DFT results

compound & symmetry & case & theory & remark & result \\
\hline
BaPbTiNbO$_{6}$ & I4/mmm, #139 & - & r2SCAN & - & volume 13.1 Å³ per atom \\
HfZrMoTiO8 & P222 & -0.8% uniaxial strain along [010] & r2SCAN & - & calculated band gap 0.64 eV \\
Ta$_{4}$RuFe$_{3}$ & P4/mmm, #123 & - & PBEsol & - & net magnetic moment 0.41 μB per atom \\
MgLa$_{2}$SiO$_{6}$ & R$\bar{3}$, #148 & - & PBEsol & without LO-TO splitting & highest zone-center phonon frequency 759 cm⁻¹ \\
LaMnSb$_{2}$ & P4/nmm, #129 & - & PBEsol & - & net magnetic moment 0.00 μB per atom \\
ordered In$_{0.5}$Al$_{0.5}$Te & Cm, #8 & uniaxial [100] strain of +3% & GAM & doubtful: it relaxed to a cell whose proportions differ from the given one's by over 8% & volume 39.4 Å³ per atom \\
Cs2InBiBr6 & Fm-3m & - & HSE06 & - & calculated band gap 1.35 eV \\
HfCoSi & Pnma, #62 & (010) in-plane biaxial strain of +2%, no out-of-plane cell relaxation & r2SCAN & - & mean distance to the nearest neighbour 2.459 Å; shortest distance from Co to its first shell of neighbours 2.330 Å; longest distance from Co to its first shell of neighbours 2.502 Å \\